Calculated properties

When gaseous HfH4 (name: hafnium tetrahydride) is calculated with binary-encounter-Bethe (BEB) theory on G0W0 levels//ωB97X-D3(BJ) (remark: not checked against measurements), the kiz (Maxwellian, Te = 2 eV) is 2.3e-16 m³/s, the kiz (Maxwellian, Te = 3 eV) is 2e-15 m³/s, the kiz (Maxwellian, Te = 5 eV) is 1.3e-14 m³/s and the kiz (Maxwellian, Te = 10 eV) is 5.9e-14 m³/s.